First-principles data

HSE06 predicts that Cd$_{2}$HgZnS$_{4}$ in Cm, monoclinic has a computed band gap of 1.7 eV.

r2SCAN+D3(BJ) predicts that HfPt4Se9Te in P3m1 (+2.4% biaxial strain in the (0001) plane) has a computed band gap of 0.0 eV.

MS0 gives InB$_{3}$N$_{2}$Sb$_{2}$ in P$\bar{4}$m2, tetragonal a computed band gap of 0.0 eV.

GW (G0W0@HSE06) predicts that RbNaMgO2 in C2/c (+1.5% biaxial strain in the (001) plane) has a computed band gap of 5.3 eV.